Calculated properties

DFT (PBEsol) predicts that SrPtGe3 (I4mm) (+1.2% uniaxial strain along [001]) has a calculated band gap of 0.00 eV. Measurements on unstrained SrPtGe3 (BaNiSn3 type, I4mm) find a band gap of 0 eV (a metal, no gap).
hybrid DFT (HSE06) gives SrZn2GaSi (I4mm) (+2.4% uniaxial strain along [100]) a calculated band gap of 0.00 eV.
PBEsol+DMFT gives AgRuNb2 (P4/mmm) a calculated band gap of 0.00 eV.
hybrid DFT (HSE06) predicts that Cd2YSbO6 (R3) (applied [0001]–[11-20] shear of +1.5%) has a calculated band gap of 3.53 eV.
HISS gives Ga2CuAsTe2 (I-4m2) a calculated band gap of 1.27 eV.
HSEsol+SOC gives PtV3Hf2 (R-3m) (+1.5% axial strain along [0001] at fixed cross-section) a calculated band gap of 0.00 eV.
TPSSh predicts that InCa2CsCl6 (R3) has a calculated band gap of 4.84 eV.
hybrid DFT (HSE06) gives L12 Pd3Ti (under biaxial strain of +1.5% in the (111) plane) a calculated band gap of 0.00 eV.
GFN1-xTB (tight binding) predicts that TiS2 (P4_2/mnm) (pressurized to 2 GPa) (remark: doubtful: it relaxed to a cell whose proportions differ from the given one's by over 8%) has a calculated band gap of 0.17 eV. Experiment gives TiS2 (C6, P-3m1) at ambient pressure an optical gap of 0.7 eV (298 K, Ti1+xS2, x near 0).
hybrid DFT (HSE06) predicts that CuScCaTe3 (P2_1/m) (in the SrScCuTe3 lattice) has a calculated band gap of 1.01 eV.
r2SCAN-L predicts that Pt3S2 (R32) has a calculated band gap of 0.00 eV.
DFT-LDA predicts that AlNiTi (P6_3/mmc) has a calculated band gap of 0.00 eV.
rMS-RPBEl predicts that RhCuAl4 (R-3m) has a calculated band gap of 0.00 eV.
TPSS predicts that AgIn2AsSe2 (I-4m2) has a calculated band gap of 0.00 eV.
hybrid DFT (HSE06) predicts that BaCuAgGeS3Se (P1) (on the lattice of SrCuAgGeS3Se) has a calculated band gap of 1.81 eV.
hybrid DFT (HSE06) gives MnRhCaSi2 (I-4m2) a calculated band gap of 0.00 eV.
TASK gives PbB2ZrS3O3 (P1) a calculated band gap of 3.29 eV.
DFT (r2SCAN) predicts that Al2Hg2MgBa (P-3m1) (in the BaMgAu2Al2 lattice) has a calculated band gap of 0.00 eV.
hybrid DFT (HSE06) gives ZnCsAs (P-6m2) (in the CsZnP lattice) a calculated band gap of 1.21 eV.
r2SCANh gives TiSiC2 (P-4m2) (pressurized to 3 GPa) a calculated band gap of 1.50 eV.
DFT-LDA predicts that Ga3Ru (P4_2/mnm) has a calculated band gap of 0.35 eV.
HISS predicts that Hf2PdIn (P4/mmm) has a calculated band gap of 0.00 eV.
hybrid DFT (HSE06) predicts that ordered GaSb0.75P0.25 (P-43m) (-4.5% axial strain along [111] at fixed cross-section) (remark: doubtful) has a calculated band gap of 0.29 eV.
GW (G₀W₀@HSE06) predicts that Ga6As5Sb (P-4m2) (on the lattice of Al6As5Sb) has a calculated band gap of 1.30 eV.
PBEsol+DMFT predicts that Pd5Ta (Cmmm) (+2.4% equibiaxial strain in (010), other strain components zero) has a calculated band gap of 0.00 eV.
hybrid DFT (HSE06) predicts that La2OTe2 (Ibam) has a calculated band gap of 0.88 eV.
PBEsol+SOC gives RhTiAs (F-43m) (under uniaxial strain of -1% in the [111] direction) a calculated band gap of 0.71 eV.
vdW-DF-C09 predicts that Al5Ga (Cmmm) (on the lattice of Al5Si) has a calculated band gap of 0.00 eV.
DFT (r2SCAN) predicts that PoGa2Te4 (I4/m) has a calculated band gap of 1.39 eV.
BEEF-vdW gives Ag2CuAl (P2/m) a calculated band gap of 0.00 eV.
hybrid DFT (HSE06) gives MgCdSSe (Pmn2_1) a calculated band gap of 2.86 eV.
GFN1-xTB (tight binding) predicts that B4PAs2Sb (R3m) (under biaxial strain of +1% in the (11-20) plane) has a calculated band gap of 0.76 eV.